Formula, Space group, Case, Functional, Remark, Result
CH2CC(O)O(a) → CHCC(O)O(a) + H(a) on the Ir(100) facet, -, -, harmonic transition-state theory on optB88-vdW//rev-vdW-DF2, the same calculation in rev-vdW-DF2 missed its lab check on barriers, log10 of the forward rate coefficient in s⁻¹ at 200 °C 8.8; log10 of the forward rate coefficient in s⁻¹ at 300 °C 9.5; log10 of the forward rate coefficient in s⁻¹ at 400 °C 10.1; log10 of the backward rate constant in site⁻¹ s⁻¹ at 300 °C and unit coverages 7.3
c-boron arsenide, -, "Cr replacing B (CrB), neutral charge state, spin magnetic moment 3 μB", r²SCAN + T-matrix, "not checked against measurements; leaves out scattering by the defect's spin or reorientation; rough, as an atom is too loosely held to be harmonic", "frequency of the lowest phonon-scattering resonance, sharp or broad, determined from scattering phase shifts 0.91 THz"
4H-silicon carbide, -, "Mg-Mg pair (MgSi–MgSi), 4H polytype, q = -1, S = 3/2, Si(h)–Si(k) pair, ≈C1 point group", PBEsol on HSE06 geometries, such values missed their lab check; not corrected for spin contamination; values under 150 MHz may be the supercell's, axial ZFS DSS from the spin-spin interaction alone 609 MHz; magnitude of the zero-field splitting parameter E (spin-spin contribution only) 113 MHz
amorphous Ga2O3, -, "Ga atom (bonded to 4 O; to 5 O without the defect; 2.24 Å from the defect) at an O vacancy (charge +2; the missing O was bonded to 3 Ga; nearest metals Ga at 2.0 Å, Ga at 2.2 Å, Ga at 2.6 Å, Ga at 3.1 Å and Ga at 3.4 Å)", LAK on r²SCAN geometries, such values missed their lab check; a learned potential made the glass, gallium-71 quadrupolar coupling C_Q 14.5 MHz
Ni48Al12N40 in the amorphous state, -, "melt-and-quench model, FM starting guess for the moments", PBEsol, "some light atoms bonded to each other; partly a metal with trapped N2 molecules; its elements have begun to separate, so it may depend on the cell's size; not fully relaxed; a learned potential made the glass", shortest Al–Al nearest-neighbor distance 2.54 angstrom; shortest Al–N nearest-neighbor distance 1.80 angstrom; shortest Al–Ni nearest-neighbor distance 2.29 angstrom; shortest N–N nearest-neighbor distance 1.11 angstrom; shortest N–Ni nearest-neighbor distance 1.71 angstrom; shortest Ni–Ni nearest-neighbor distance 2.30 angstrom
amorphous In-Zn oxide (In:Zn = 1:1), -, "O atom (bonded to 2 In and 2 Zn; 2.50 Å from the defect) at interstitial H (charge -1; as H on metal; nearest metals Zn at 1.6 Å, Zn at 1.6 Å, In at 2.9 Å, In at 2.9 Å and In at 3.2 Å)", LAK on r²SCAN geometries, such values missed their lab check; a learned potential made the glass; usually not the lowest form at this charge; includes a lasting rearrangement of the glass, nuclear quadrupole coupling constant C_Q of ¹⁷O 4.01 MHz
wurtzite ZnO, P63mc, "Ag on Zn's site next to In on Zn's site, charge +1, spin 1/2, about C1 symmetry, nucleus: O with 3 Zn at 1.93 to 1.99 Å and 1 Ag at 2.07 Å, 2.07 Å from the atom with the most spin", r²SCAN on HSE06 geometries, -, nuclear quadrupole coupling constant of ¹⁷O -1.79 MHz; Voronoi atomic spin population ρ 0.144 electrons
Br at the coincidence interface of Mo(001) with TiN(001), -, "one solute atom per 0.79 nm², matched at 8:9 surface cells, rotated by 45°, TiN strained by -0.7% and -0.7%", PBEsol, "not checked against measurements; an idealized interface, with no sites tried inside the TiN", "minimum segregation energy over all sites, relative to a substitutional site in bulk Mo (negative if bound) -2.44 eV"
gaseous NiCl2(py), -, name: dichloro(pyridine)nickel, G0W0@ωB97X-D3(BJ)//ωB97X-D3(BJ), not checked against measurements, "EB of occupied level 37 (numbered from the HOMO, degenerate levels grouped) 30.4 eV"
silicon, -, "Au-Sn pair (AuSi–SnSi), charge 0, spin 1/2, about Cs symmetry, nucleus: Si with 3 Si at 2.32 to 2.36 Å and 1 Au at 2.36 Å, 4.13 Å from the atom with the most spin", r²SCAN on HSE06 geometries, -, Voronoi atomic spin population ρ -0.006 electrons
sapphire (aluminum oxide), -, "Ge-Ge pair (GeAl–GeAl), charge +1, spin 1/2, about C3 symmetry, nucleus: Al with 6 O at 1.83 to 2.00 Å, 3.4 Å from the atom with the most spin, mean of 3 alike", HSE06, this charge is never the stable one; the isotropic part lacks core polarization, smallest-magnitude principal component of A(²⁷Al) 3.57 MHz; principal ²⁷Al hyperfine coupling of second-largest magnitude 3.88 MHz; largest-magnitude principal component of A(²⁷Al) 6.13 MHz
reaction NiO(tmeda)* → NiO* + tmeda* on Ni(111), -, tmeda: tetramethylethylenediamine, optB88-vdW//rev-vdW-DF2, the same calculation in rev-vdW-DF2 missed its lab check; the saddle has no imaginary mode on a rigid slab; DFT didn't follow the whole path, barrier height from the adsorbed reactant to the transition state 1.59 eV
non-crystalline In-Ga oxide of metal composition In:Ga = 1:5, -, "O atom (bonded to 3 Ga; 2.65 Å from the defect) at interstitial H (charge -1; as a hydroxyl; nearest metals Ga at 2.5 Å, Ga at 2.5 Å, Ga at 2.6 Å, Ga at 2.6 Å and Ga at 3.0 Å)", HSE06 on r²SCAN geometries, "such values missed their lab check; a learned potential made the glass; metals trap two of the electrons, and in HSE06 such forms are almost never as stable as charge +1", nuclear quadrupole coupling constant C_Q of ¹⁷O 5.71 MHz
shorted thin-film capacitor of wurtzite-structured Al0.67Sc0.33N(0001) with Ti-terminated TiN(111) as top and bottom electrodes, -, "8 cation planes thick, ordered alloy with zigzag chains of the rarer cation, rock-salt TiN strained to fit the film, abrupt single-domain model, with 1 N removed and 1 O added for each outermost cation at its top interface, at the bottom electrode", TASK on r²SCAN+rVV10 geometries, "the same calculation in r2SCAN+rVV10 missed its lab check; the electrode is strained by up to 5.6%; a band edge is near the Fermi level in r2SCAN+rVV10, so carriers may spill into the film; includes any change in the interface's bonding", ΔφBn on switching P from pointing toward the electrode to pointing away from it -1.44 eV
"splitting of CH3NCCH* into CH3N* and CHC* on the scandium/silicon-terminated (010) face of ScSi (c the shortest axis, b the longest)", -, -, harmonic transition-state theory on optB88-vdW//rev-vdW-DF2, the same calculation in rev-vdW-DF2 missed its lab check on barriers, log10 of the forward rate coefficient in s⁻¹ at 200 °C -0.3; log10 of the forward rate coefficient in s⁻¹ at 300 °C 2.1; log10 of the forward rate coefficient in s⁻¹ at 400 °C 3.7; log10 of the backward rate constant in site⁻¹ s⁻¹ at 300 °C and unit coverages 7.8
"Pca2₁ HfO2 with 12.5% Ho on cation sites, compensated by vacancies on 3.12% of O sites", -, "σ = 0, Hf28Ho4O62 SQS (one configuration), monodomain, direction 1 = longest axis, direction 3 = +P defined from the fluorite structure", r2SCAN, not checked against measurements, "piezoelectric tensor component d33 -0.8 pm/V; piezoelectric tensor component d31 -0.1 pm/V; piezoelectric tensor component d32 -2.4 pm/V; piezoelectric tensor component d15 1.6 pm/V; piezoelectric tensor component d24 8.0 pm/V; piezoelectric strain coefficient d33,f of a laterally clamped film, along c -1.63 pm/V"
diffusion of the interstitial H along the coincidence interface of Si-terminated CoSi2(111) with Si-terminated 3C-SiC(111), -, "9:13 lattice match, 13.9° rotation, strains of 1.5% and 1.5% in SiC", RPBE, the same calculation in r2SCAN missed its lab check; an idealized interface, "barrier height for diffusive migration along [-101] 1.16 eV; barrier height for diffusive migration along [1-21] 1.16 eV; minimum migration barrier over directions, relative to the bulk value 0.95 eV; migration barrier in the easiest direction minus the bulk's, plus the segregation energy -0.10 eV"
SiH3N(CH3)2(ad) → SiH2N(CH3)2(ad) + H(ad) on Co/Si-terminated CoSi(100) precovered with PF3 at 4.3 × 10¹⁴ cm⁻², -, periodic surface cell of 1.17 square nanometres, optB88-vdW//rev-vdW-DF2, the same calculation in rev-vdW-DF2 missed its lab check on clean surfaces' barriers, "transition-state level on the energy profile, with the gas-phase reactant as zero -1.04 eV; transition-state energy relative to that on the clean surface, both referenced to the gas phase 0.84 eV"
ferroelectric LiNbO3, R3c, Rh on Nb's site, r²SCAN with HSE06 band edges, less sure for a partly filled d or f shell; the host's gap is unsure, ε(-/2-) − Ev 2.56 eV; Ec − ε(-/2-) 2.47 eV
amorphous In-Ga-Zn-O (In:Ga:Zn = 10:1:1), -, "Ga atom (bonded to 4 O; 3.32 Å from the defect) at interstitial H (charge -1; as H on metal; nearest metals In at 1.8 Å, Zn at 2.7 Å, In at 2.9 Å, In at 3.3 Å and Ga at 3.3 Å)", LAK on r²SCAN geometries, such values missed their lab check; a learned potential made the glass; the structure isn't a minimum in HSE06; usually not the lowest form at this charge, gallium-71 quadrupolar coupling C_Q 12.9 MHz
tungsten disilicide, I4/mmm, Ge replacing W (GeW), RPBE on r²SCAN geometries, not checked against measurements; may not be converged with the cell's size, "Ge impurity formation energy, referenced to bulk Ge and bulk W 5.14 eV"
O-site F dopant in a-In2O3, -, "at an O position whose bonds to In were 2.12, 2.13, 2.26 and 2.36 Å long before the defect was created", r2SCAN, a learned potential made the glass; not checked against measurements; one site in one model, "Fermi level, counted upwards from the conduction band minimum, at which the ion takes two electrons and parts into a neutral O vacancy and a distant ion (charge +1) 0.89 eV"
zirconium dioxide, P21/c, "baddeleyite, a < b < c, β = 99°, uniaxial tensile stress along [001]", PBEsol, -, Cauchy stress at 1% tensile strain 1.80 GPa; Cauchy stress at 2.5% tensile strain 5.16 GPa; Cauchy stress at 5% tensile strain 11.2 GPa; Cauchy stress at 7.5% tensile strain 16.3 GPa; Cauchy stress at 8.8% tensile strain 17.8 GPa; Cauchy stress at 9.4% tensile strain 18.2 GPa
reaction Rh(acac)(cod)* → Rh(cyclo[CCH2CH2CHCHCH2CH2CH])(acac)* + H* on Rh(211) precovered with 4.5 Si per nm², -, "1.78 nm² cell, acac: acetylacetonate, cod: 1,5-cyclooctadiene", rev-vdW-DF2, this method missed its lab check on clean surfaces' barriers, "barrier height from the adsorbed reactant to the transition state 0.56 eV; transition-state level on the energy profile, with the gas-phase reactant as zero -2.64 eV"
amorphous phase of Si2N2O, -, "reaction Si-N + CH3OH → Si-OCH3 + H-N of one molecule with one Si-N bond, one representative bond, d(Si–N) = 1.72 Å, forming ∠Si–N–Si = 118° and 128°, attacked Si bound to 4 N, leaving N to 3 Si", transition-state theory on r²SCAN+rVV10, not checked against measurements; a learned potential made the glass; other bonds change too; the attacked bond doesn't fully break; no tunnelling or back reaction, base-10 logarithm of the ZPE-inclusive rate prefactor in s⁻¹ at 900 °C 13.6
α-quartz SiO2, P3221, "B on Si's site next to Zr on Si's site, charge 0, spin 1/2, about C1 symmetry, nucleus: Zr with 5 O at 1.91 to 2.84 Å, part of the defect, 2.06 Å from the atom with the most spin", HSE06, -, CQ(⁹¹Zr) 33.7 MHz; electric field gradient asymmetry parameter 0.83; Voronoi atomic spin population ρ 0.003 electrons; net p-electron spin within the atom's projector augmented-wave sphere 0.002 electrons; d-orbital spin population in the atom's PAW sphere -0.003 electrons; f-electron spin density integrated over the atomic PAW sphere 0.001 electrons
clean (-111)-oriented monoclinic HfO2 surface, -, "Hf atom (in C4H12HfN2; bonded to 2 N, and to 3 O of the surface) of the adsorbed product of the step Hf(NMe2)3* → Hf(NMe2)2* + NMe2* (earlier: Hf(NMe2)4 dissociates at its bond to NMe2), at a coverage of 0.76/nm²", HSE06 ΔSCF on r²SCAN+rVV10 geometries, "its lab check passed, but had no case like this; its calibration, in a metal, may not carry over; the product may have lower forms; less sure for a transition metal in a compound", "Hf 4f7/2 core-level binding energy (CLBE, from the surface's pre-adsorption vacuum level, aligned to one measured peak) 20.80 eV"
amorphous In-Ga-Zn-O (In:Ga:Zn = 1:3:2), -, "O atom (bonded to 1 In and 2 Ga; 2.86 Å from the defect) at interstitial H (charge -1; as a hydroxyl; nearest metals Ga at 2.4 Å, Ga at 2.7 Å, Ga at 2.7 Å, Zn at 2.7 Å and Zn at 2.7 Å)", LAK on r²SCAN geometries, "such values missed their lab check; a learned potential made the glass; metals trap two of the electrons, and in HSE06 such forms are almost never as stable as charge +1; includes a lasting rearrangement of the glass", nuclear quadrupole coupling constant C_Q of ¹⁷O 5.73 MHz
WOF4 + CH3CH2OH → WO(CH3CH2O)F3 + HF (gas-phase protonolysis), -, -, r²SCAN-D4//ωB97X-D3(BJ), the same calculation in ωB97M-V missed its lab check on activation energies; the saddle lies below the separated products, "Δ‡H at 298 K (singlet PES, referenced to separated reactants) -14.1 kJ/mol"
"GaN(0001), with three Cl for every four top Ga atoms", -, "ligand transfer Cl* + Hhfac → hfac* + HCl, which hands hfac to a top Ga atom (originally bonded to 3 N and 2 Cl), 1.05 nm² cell", r²SCAN+rVV10, the polar slab has an unscreened field, "ZPE correction to Ea (from the adsorbed state) -0.08 eV; zero-point correction to the apparent activation barrier, measured from the separated reactants -0.08 eV; ZPE correction to E_ads before reaction 0 eV"
O vacancy near the interface of Al2O3/SiO2 on Si(001), -, "1.4 Å into the amorphous SiO2 from interface 4, the lower (001) face of Si against SiO2, at a site bonded to 2 Si, Fermi level at the VBM of Si, against O2 molecules", HISS, one site in one model; not checked against measurements, "formation energy, charge state +1 6.56 eV; formation energy, charge state 0 6.37 eV; formation energy, charge state -1 8.13 eV"
oxidative addition reaction RuH2(PF3)3 + H2 → RuH4(PF3)3 in the gas phase, -, -, ωB97M-V//ωB97X-D3(BJ), "this method missed its lab check on transition metals' reaction enthalpies; a species has a lower, rearranged form", Gibbs free energy of reaction at 100 °C and 1 bar -16.2 kJ/mol; Gibbs free energy of reaction at 200 °C and 1 bar -3.2 kJ/mol; Gibbs free energy of reaction at 300 °C and 1 bar 9.9 kJ/mol; Gibbs free energy of reaction at 400 °C and 1 bar 23.0 kJ/mol